compound	case	method	remark	result
TiO2(101) (anatase, clean surface)	S atom (bonded to H and C, and to Ti of the surface; donating an H bond to O) of intact adsorbed BuSH, coverage 0.86 per nm²	PBEsol ΔSCF on r2SCAN+rVV10 geometries	not checked against measurements	core-level S 2p3/2 binding-energy shift (relative to S bonded to H and C in gaseous BuSH) -0.25 eV
adsorbate-free W(110)	S atom (bonded to 3 O and C) of intact adsorbed MeSO3H, coverage 0.88 per nm²	r2SCAN ΔSCF on r2SCAN+rVV10 geometries	not checked against measurements; at best metastable, as a reacted form is lower	core-level S 2p3/2 binding-energy shift (relative to S bonded to 3 O and C in gaseous MeSO3H, after adding the adsorbate-free surface's work function) -1.10 eV; initial-state part of the S 2p3/2 shift (relative to S bonded to 3 O and C in gaseous MeSO3H, after adding the adsorbate-free surface's work function) 1.32 eV; final-state (screening) part of the S 2p3/2 shift (relative to S bonded to 3 O and C in gaseous MeSO3H, after adding the adsorbate-free surface's work function) -2.42 eV